First-principles data

When LiClO4 [Pnma, #62] is calculated with DFT (r2SCAN), the shortest Cl–O distance is 1.44 Å and the shortest Li–O distance is 1.99 Å.